1. near-interface V_O–H defect in the Al2O3/GaN(0001) stack, a-Al2O3/GaN(0001) Ga-face, interface 1, 2.7 Å into the a-Al2O3: HISS (remark: one site in one model; includes a wider rearrangement of the stack; a lower structure may be missing; the passivant doesn't stay bonded at the defect; its depth differs with its charge; not checked against measurements) reaction energy ΔE of passivation by atom exchange with H2 molecules, for a Fermi level in the middle of the GaN band gap (ΔE < 0 if exothermic) 0.48 eV
2. near-interface O vacancy complexed with 2 H atoms at a-Al2O3/β-Ga2O3(-201), z = 3.1 Å into amorphous Al2O3, with z = 0 at interface 1: HISS (remark: one site in one model; a lower structure may be missing; the passivant doesn't stay bonded at the defect; its depth differs with its charge; not checked against measurements) passivation reaction energy (negative if exothermic) exchanging atoms with H2 molecules (Fermi level at mid-gap of β-Ga2O3) -2.35 eV
3. C_O + H near the interface of amorphous HfO2 on amorphous InGaZn4O7, z = 0.2 Å into amorphous HfO2, with z = 0 at interface 1: HISS (remark: one site in one model; includes a wider rearrangement of the stack; an unsure charge correction; its depth differs with its charge; the passivant doesn't stay bonded at the defect; not checked against measurements) reaction energy for defect passivation using H2 molecules as source or sink of atoms, Fermi level at the middle of the amorphous InGaZn4O7 band gap (exothermic negative) -1.24 eV
4. an O vacancy with added H near the interface of HfO2 on Si(001), 2.7 Å into the amorphous HfO2 from interface 1, the upper (001) face of Si against HfO2: HSE06 (remark: one site in one model; a nearby site is lower; a lower state of another sort isn't counted; a lower structure may be missing; not checked against measurements) defect passivation energy with chemical potentials set by H2 molecules (Fermi energy at Si midgap, negative if exothermic) -0.27 eV
5. N_O + H near the interface of amorphous HfO2 on amorphous InGa3Zn2O8, z = 0.6 Å into amorphous InGa3Zn2O8, with z = 0 at interface 1: HISS (remark: one site in one model; includes a wider rearrangement of the stack; an unsure charge correction; the passivant doesn't stay bonded at the defect; not checked against measurements) reaction energy for defect passivation using H2 molecules as source or sink of atoms, Fermi level at the middle of the amorphous InGa3Zn2O8 band gap (exothermic negative) -1.92 eV
6. arsenic vacancy with H added, close to the interface between Al2O3 and As-terminated In0.5Ga0.5As(001), 1.1 Å below the upper Al2O3/As-terminated In0.5Ga0.5As(001) interface (interface 1), in the In0.5Ga0.5As: HISS (remark: one site in one model; not checked against measurements) reaction energy ΔE of passivation by atom exchange with H2 molecules, for a Fermi level in the middle of the In0.5Ga0.5As band gap (ΔE < 0 if exothermic) -0.71 eV
7. Si dangling bond (backed by two Si and one Ge) with added H near the interface of nitrided SiO2 on Si0.75Ge0.25(110) strained to Si, located in Si0.75Ge0.25, interface 1 at a distance of 0.7 Å: HISS (remark: one site in one model; a lower structure may be missing; the same calculation in HSE06 missed its lab check) reaction energy ΔE of passivation by atom exchange with H2 molecules, for a Fermi level in the middle of the Si0.75Ge0.25 band gap (ΔE < 0 if exothermic) -1.23 eV
8. O dangling bond (backed by one Si) with added H near the interface of SiO2 on Si(111) (model 2), z = 0.7 Å into amorphous SiO2, with z = 0 at interface 2: HSE06 (remark: one site in one model; a lower structure may be missing; this method missed its lab check) defect passivation energy with chemical potentials set by H2 molecules (Fermi energy at Si midgap, negative if exothermic) -2.06 eV
9. complex of added H and an O dangling bond (two Hf nearest neighbors) in the vicinity of the a-HfO2/single-layer MoS2 interface, z = 1.5 Å into amorphous HfO2, with z = 0 at interface 2: r2SCAN+rVV10 (remark: one site in one model; a lower structure may be missing; not checked against measurements) energy of the passivation reaction with H2 molecules as the atom reservoir, Fermi level at the mid-gap of monolayer MoS2, exothermic < 0 -1.96 eV
10. H-containing Si vacancy near the interface of Si3N4 on (001) Si, located in Si, interface 1 at a distance of 1.2 Å: HISS (remark: one site in one model; includes a wider rearrangement of the stack; the carrier is trapped on other atoms nearby; not checked against measurements) defect passivation energy with chemical potentials set by H2 molecules (Fermi energy at Si midgap, negative if exothermic) -1.88 eV
11. O-deficient site (V_O) with added H close to the a-Al2O3/a-SiO2 interface, z = 1.2 Å into amorphous Al2O3, with z = 0 at interface 2: r2SCAN (remark: one site in one model; a lower structure may be missing; not checked against measurements) reaction energy for defect passivation using H2 molecules as source or sink of atoms, Fermi level at the middle of the amorphous Al2O3 band gap (exothermic negative) -0.64 eV
12. B occupying a lattice site of Ge with additional H near the interface between a film of GeO2 and its Ge(001) substrate, located in Ge, interface 1 at a distance of 3.6 Å: HISS (remark: one site in one model; not checked against measurements) defect passivation energy with chemical potentials set by H2 molecules (Fermi energy at Ge midgap, negative if exothermic) 0.46 eV
13. B on Si's site with added H near the interface of nitrided SiO2 on the polar faces of 4H-SiC, 3.7 Å into 4H-SiC from interface 1, Si face (0001) of 4H-SiC against nitrided SiO2: r2SCAN (remark: one site in one model; not checked against measurements) ΔE_pass (molecular H2 reference, E_F at 4H-SiC midgap, negative if exothermic) -0.86 eV
14. aluminum dangling bond with three N neighbours plus an added H atom, near the interface of Si3N4 grown on the polar faces of Al0.25Ga0.75N, within Al0.25Ga0.75N at 0.7 Å from interface 1, formed by Si3N4 and the metal-polar (0001) surface of Al0.25Ga0.75N: HSE06 (remark: one site in one model; a lower structure may be missing; not checked against measurements) reaction energy ΔE of passivation by atom exchange with H2 molecules, for a Fermi level in the middle of the Al0.25Ga0.75N band gap (ΔE < 0 if exothermic) 0.00 eV
15. Si on Ga's site with added H near the interface of Al2SiO5 on GaN(0001), 3.5 Å into the GaN from interface 1, the Ga face, (0001), of GaN against Al2SiO5: r2SCAN (remark: one site in one model; the passivant doesn't stay bonded at the defect; not checked against measurements) reaction energy ΔE of passivation by atom exchange with H2 molecules, for a Fermi level in the middle of the GaN band gap (ΔE < 0 if exothermic) 1.29 eV
16. •N≡Si2Ga dangling bond with an added H, near the interface of Si3N4 on polar-face GaN, a-Si3N4/GaN(0001) Ga-face, interface 1, 1.4 Å into the a-Si3N4: HSE06 (remark: one site in one model; a lower structure may be missing; not checked against measurements) reaction energy ΔE of passivation by atom exchange with H2 molecules, for a Fermi level in the middle of the GaN band gap (ΔE < 0 if exothermic) -1.54 eV
17. an S vacancy with added H near the interface of amorphous SiO2 on monolayer MoS2, 1.5 Å into the monolayer MoS2 from interface 1: HISS (remark: one site in one model; not checked against measurements) energy of the passivation reaction with H2 molecules as the atom reservoir, Fermi level at the mid-gap of monolayer MoS2, exothermic < 0 -0.61 eV
18. O-deficient site (V_O) with added H close to the a-HfO2/a-SiO2 interface, z = 2.0 Å into amorphous HfO2, with z = 0 at interface 1: HSE06 (remark: one site in one model; the defect moves or rebonds away from this site; a lower structure may be missing; not checked against measurements) reaction energy for defect passivation using H2 molecules as source or sink of atoms, Fermi level at the middle of the amorphous HfO2 band gap (exothermic negative) 0.06 eV
19. interfacial In dangling bond backed by two P and one O, with H added, in Al2O3 on In-terminated InP(001), in InP, 0.3 Å from the lower cation-terminated InP(001)/Al2O3 interface (no. 2): r2SCAN (remark: one site in one model; the defect moves or rebonds away from this site; a lower structure may be missing; not checked against measurements) reaction energy ΔE of passivation by atom exchange with H2 molecules, for a Fermi level in the middle of the InP band gap (ΔE < 0 if exothermic) 0.39 eV
20. missing O atom with 2 H atoms added, near the boundary of amorphous La2O3 on amorphous SiO2, z = 1.6 Å into amorphous SiO2, with z = 0 at interface 1: r2SCAN (remark: one site in one model; the defect moves or rebonds away from this site; the passivant doesn't stay bonded at the defect; an unsure charge correction; its depth differs with its charge; not checked against measurements) reaction energy for defect passivation using H2 molecules as source or sink of atoms, Fermi level at the middle of the amorphous La2O3 band gap (exothermic negative) -1.36 eV
21. V_N–2H complex near the Al2O3/Al0.25Ga0.75N(0001) interface, Al2O3/Al0.25Ga0.75N interface 1, gallium-polar (0001) orientation of the Al0.25Ga0.75N, 1.5 Å into the Al0.25Ga0.75N: r2SCAN (remark: one site in one model; the defect moves or rebonds away from this site; its depth differs with its charge; not checked against measurements) reaction energy ΔE of passivation by atom exchange with H2 molecules, for a Fermi level in the middle of the Al0.25Ga0.75N band gap (ΔE < 0 if exothermic) 0.87 eV
22. P_Si with additional H near the interface of HfO2/SiO2 on strained Si0.75Ge0.25(001) (strained to Si), distance into Si0.75Ge0.25 from interface 1: 2.1 Å (upper (001) face of Si0.75Ge0.25, SiO2 overlayer): HSE06 (remark: one site in one model; includes a wider rearrangement of the stack; not checked against measurements) reaction energy ΔE of passivation by atom exchange with H2 molecules, for a Fermi level in the middle of the Si0.75Ge0.25 band gap (ΔE < 0 if exothermic) -0.66 eV
23. N_O + H near the interface of amorphous SiO2 on amorphous InGaZnO4, z = 1.3 Å into amorphous InGaZnO4, with z = 0 at interface 1: r2SCAN (remark: one site in one model; includes a wider rearrangement of the stack; an unsure charge correction; the passivant doesn't stay bonded at the defect; not checked against measurements) reaction energy for defect passivation using H2 molecules as source or sink of atoms, Fermi level at the middle of the amorphous InGaZnO4 band gap (exothermic negative) -1.77 eV
24. a Ge dangling bond (backed by three Ge) with added H near the interface of SiO2 on Ge(001), 1.0 Å into the Ge from interface 2: r2SCAN (remark: one site in one model; a lower structure may be missing; not checked against measurements) defect passivation energy with chemical potentials set by H2 molecules (Fermi energy at Ge midgap, negative if exothermic) -0.38 eV